Simulation summary

With HSE06+D3, we obtain for As₂SeS₂ (C2/c) (remark: with a line 82% as strong at 273 cm⁻¹) a Raman shift of the strongest line from 150 to 450 cm⁻¹ calculated with HSE06 of 363 cm-1.